* gaseous SeH(OSiMe3), name: hydrido(trimethylsiloxo)selenium: ωB97M-V//ωB97X-D3(BJ) Se 4p weight in the hole orbital created by vertical ionization 83 %, O 2p weight in the hole orbital created by vertical ionization 14 %, hole-orbital RMS radius (vertical ionisation) 1.5 Å